{"compound": "Cu (111), bare", "system": "reaction Ru(EtCp)2 → Ru(EtCp)* + EtCp* (Ru(EtCp)2 = bis(ethylcyclopentadienyl)ruthenium) at a full inhibitor layer of benzenethiol (bound by PhSH → C6H5S* + ½ H2; 5.4 per nm²), less one molecule per cell,, 1.48 nm² cell, gas at 10 Pa", "method": "transition-state theory on rev-vdW-DF2//r2SCAN+rVV10", "remark": "not checked against measurements; a surface atom is drawn up, over an unknown barrier; from a constrained structure, not a true saddle; with estimated vibrations", "base-10 logarithm of the unimolecular rate constant from the adsorbed state in s⁻¹ at 250 °C": -21.3}
{"compound": "Lu2Ni2In", "space_group": "P4/mbm", "system": "r2SCAN structure", "method": "r2SCAN + SOC + Boltzmann transport with a constant mean free path", "remark": "the same calculation in r2SCAN missed its lab check", "ordinary Hall coefficient R0 at 295 K in a weak field parallel to a (negative for electron-like carriers) [×10⁻¹⁰ m³/C]": -1.17, "low-field ordinary RH (295 K, H ∥ c) [×10⁻¹⁰ m³/C]": 1.53, "direction-averaged ordinary low-field Hall coefficient RH at 295 K (negative for electrons) [×10⁻¹⁰ m³/C]": -0.268}